When an O atom (neighbours Ga at 1.86 Å (which has 4 O), In at 2.10 Å (4 O), In at 2.27 Å (6 O); 3.09 Å from the defect) at an O vacancy with one H 3.0 Å away (charge 0; as H on metal; the missing O was bonded to 2 In, 1 Ga and 1 Zn; the metals nearest to the vacant site are In at 1.9 Å, In at 2.0 Å, In at 2.6 Å, In at 2.9 Å and In at 3.4 Å) in amorphous 2:3:1 indium-gallium-zinc oxide is calculated with DFT-r2SCAN (remark: a learned potential made the glass; the structure isn't a minimum in HSE06; this form is never the stable one in HSE06), the site-projected s spin magnetisation (PAW sphere) is 0.008 electrons and the atomic p spin population (PAW sphere) is 0.087 electrons.

When a Ga atom (neighbours O at 1.87, 1.89 and 1.92 Å; H at 1.81 Å; nearest metal Ga at 2.62 Å; 1.58 Å from the defect) at an O vacancy holding one H (charge 0; as H on metal; the missing O was bonded to 2 Ga and 1 Zn; nearest metals Ga at 1.6 Å, Ga at 1.9 Å, Zn at 2.3 Å, Ga at 3.0 Å and Ga at 3.3 Å) in gallium zinc oxide (amorphous, 5 Ga per 1 Zn) is calculated with HSE06 on r2SCAN geometries (remark: a learned potential made the glass; this form is never the stable one in HSE06), the site-projected s spin magnetisation (PAW sphere) is 0.030 electrons, the atomic p spin population (PAW sphere) is 0.039 electrons and the local d spin magnetization in the PAW sphere is 0.022 electrons.

We ran DFT-r2SCAN on a Ga atom (neighbours O at 1.81, 1.81, 1.84 and 1.87 Å; nearest metal Zn at 2.98 Å; 5.05 Å from the defect) at an O vacancy holding one H (charge 0; as H on metal; the missing O was bonded to 1 In, 1 Ga and 2 Zn; nearest metals Ga at 2.0 Å, Zn at 2.2 Å, In at 2.3 Å, Zn at 2.4 Å and In at 3.5 Å) in amorphous InGaZnO₄ (remark: a learned potential made the glass; it may ionize in a larger cell; this form is never the stable one in HSE06) and found that its site-projected s spin magnetisation (PAW sphere) is 0.005 electrons, its atomic p spin population (PAW sphere) is 0.003 electrons and its local d spin magnetization in the PAW sphere is 0.001 electrons.

We ran HSE06 on r2SCAN geometries on an O atom (neighbours In at 2.05 Å (which has 5 O), In at 2.07 Å (3 O), In at 2.19 Å (5 O); 2.92 Å from the defect) at an O vacancy with one H 3.3 Å away (charge 0; as H on metal; the missing O was bonded to 1 In, 1 Ga and 1 Zn; the metals nearest to the vacant site are In at 1.7 Å, Zn at 2.1 Å, In at 2.2 Å, Ga at 3.4 Å and In at 3.5 Å) in amorphous In-Ga-Zn oxide (In:Ga:Zn = 2:1:2) (remark: a learned potential made the glass; this form is never the stable one in HSE06) and found that its site-projected s spin magnetisation (PAW sphere) is 0.004 electrons and its atomic p spin population (PAW sphere) is 0.077 electrons.

We ran DFT-r2SCAN on an In atom (neighbours O at 2.08, 2.08, 2.14, 2.18 and 2.29 Å; nearest metal In at 3.11 Å; 3.27 Å from the defect) at an O vacancy with one H 3.2 Å away (charge 0; as H on metal; the missing O was bonded to 4 In; the metals nearest to the vacant site are In at 1.9 Å, In at 2.0 Å, In at 2.4 Å, In at 3.8 Å and In at 3.8 Å) in indium gallium oxide (amorphous, 3 In per 1 Ga) (remark: a learned potential made the glass; it may ionize in a larger cell; this form is never the stable one in HSE06) and found that its site-projected s spin magnetisation (PAW sphere) is 0.006 electrons, its atomic p spin population (PAW sphere) is 0.004 electrons and its local d spin magnetization in the PAW sphere is 0.001 electrons.

We ran LAK on r2SCAN geometries on an O atom (neighbours Ga at 1.85 Å (which has 4 O), Zn at 1.96 Å (3 O), Zn at 2.00 Å (4 O), Zn at 2.01 Å (4 O); 5.38 Å from the defect) at an O vacancy holding one H (charge 0; as H on metal; the missing O was bonded to 4 Zn; nearest metals Zn at 1.8 Å, Zn at 1.9 Å, Zn at 2.1 Å, Zn at 2.4 Å and Zn at 3.6 Å) in gallium zinc oxide (amorphous, 1 Ga per 5 Zn) (remark: a learned potential made the glass; this form is never the stable one in HSE06) and found that its site-projected s spin magnetisation (PAW sphere) is 0.005 electrons and its atomic p spin population (PAW sphere) is 0.050 electrons.

When a Ga atom (neighbours O at 1.81, 1.82, 1.86 and 1.88 Å; nearest metal Ga at 2.76 Å; 7.75 Å from the defect) at an O vacancy holding one H (charge 0; as H on metal; the missing O was bonded to 2 Ga and 1 Zn; nearest metals Ga at 1.8 Å, Ga at 1.8 Å, Zn at 2.2 Å, Ga at 3.0 Å and Zn at 3.1 Å) in gallium zinc oxide (amorphous, 2 Ga per 1 Zn) is calculated with HSE06 on r2SCAN geometries (remark: a learned potential made the glass; this form is never the stable one in HSE06), the site-projected s spin magnetisation (PAW sphere) is 0.002 electrons, the atomic p spin population (PAW sphere) is 0.001 electrons and the local d spin magnetization in the PAW sphere is 0.001 electrons.

We ran DFT-r2SCAN on an H atom (neighbours Zn at 1.67 Å (which has 3 O), Zn at 2.00 Å (4 O); nearest O at 2.68 and 2.69 Å) at an O vacancy holding one H (charge 0; as H on metal; the missing O was bonded to 1 In and 3 Zn; nearest metals Zn at 2.0 Å, Zn at 2.0 Å, In at 2.2 Å, Zn at 2.8 Å and In at 3.0 Å) in amorphous 3:1:1 indium-gallium-zinc oxide (remark: a learned potential made the glass; it may ionize in a larger cell; this form is never the stable one in HSE06) and found that its site-projected s spin magnetisation (PAW sphere) is 0.024 electrons.

When a Ga atom (neighbours O at 1.84, 1.84 and 1.86 Å; H at 1.56 Å; nearest metal Ga at 3.04 Å; 1.56 Å from the defect) at an O vacancy holding one H (charge 0; as H on metal; the missing O was bonded to 4 Ga; nearest metals Ga at 1.7 Å, Ga at 2.2 Å, Ga at 2.2 Å, Ga at 2.3 Å and Ga at 3.4 Å) in amorphous Ga₂O₃ is calculated with HSE06 on r2SCAN geometries (remark: a learned potential made the glass; this form is never the stable one in HSE06), the site-projected s spin magnetisation (PAW sphere) is 0.008 electrons, the atomic p spin population (PAW sphere) is 0.011 electrons and the local d spin magnetization in the PAW sphere is 0.003 electrons.

We ran DFT-r2SCAN on an O atom (neighbours Ga at 1.82 Å (which has 3 O), Ga at 1.88 Å (4 O), Ga at 2.19 Å (5 O); 2.92 Å from the defect) at an O vacancy (charge +1; the missing O was bonded to 3 Ga; nearest metals Ga at 1.6 Å, Ga at 1.8 Å, Ga at 2.1 Å, In at 3.1 Å and Ga at 3.6 Å) in indium gallium oxide (amorphous, 1 In per 2 Ga) (remark: a learned potential made the glass; it may ionize in a larger cell; this form is never the stable one in HSE06) and found that its site-projected s spin magnetisation (PAW sphere) is 0.006 electrons and its atomic p spin population (PAW sphere) is 0.049 electrons.

When an O atom (neighbours Ga at 1.84 Å (which has 4 O), In at 2.05 Å (3 O), In at 2.19 Å (5 O); 1.9 Å from the defect) at an O vacancy with one H 3.4 Å away (charge 0; as H on metal; the missing O was bonded to 3 In and 1 Ga; the metals nearest to the vacant site are In at 1.6 Å, Ga at 2.2 Å, In at 2.3 Å, In at 3.3 Å and Ga at 3.6 Å) in indium gallium oxide (amorphous, 1 In per 1 Ga) is calculated with DFT-r2SCAN (remark: a learned potential made the glass; this form is never the stable one in HSE06), the site-projected s spin magnetisation (PAW sphere) is 0.004 electrons and the atomic p spin population (PAW sphere) is 0.073 electrons.